Computed values

compound, space group, system, theory, result
tetragonal AlGaCo4Ti2, P4/mmm, "Sn-on-Al substitution, 1/4 substitution", PBEsol, DOS near EF (about ±0.4 eV) 0.562 states/eV per atom; spin polarization near the Fermi level 37.36 %; net magnetic moment of the simulation cell (spin only) 8.904 Bohr magnetons; largest atomic spin magnetic moment 0.734 Bohr magnetons
Ti3NiS6, P-31c, "Co substituting for Ni, 1 in 4", LDA, DOS near EF (about ±0.4 eV) 0.478 states/eV per atom
monoclinic PtIrLa3, C2/m, "(100) slab, d_slab = 14.2 Å", r²SCAN, WF 2.63 eV
MoBiF6, R-3, -, PBEsol, magnetic moment per atom 0.38 Bohr magnetons per atom
monoclinic TiHfSe2Te2, Cm, -, HSE06+D3(BJ), calculated energy gap 0.00 eV
tetragonal Hg2SSe, I-42d, "(110) slab, d_slab = 12.7 Å", r²SCAN+rVV10, EA 5.01 eV
hexagonal ZnSc3O, P63/m, "neutral interstitial N atom, 30-site supercell", HSE06, DOS near EF (about ±0.4 eV) 0.582 states/eV per atom
orthorhombic sodium trifluorocuprate, Pnma, "(100) slab, d_slab = 5.6 Å", r²SCAN, ionization potential 6.83 eV